formula & space group & system & functional & calculated band gap [eV] \\
\hline
rhombohedral InAlPAs & R3m, no. 160 & pressurized to 1 GPa & TPSSh & 2.0 \\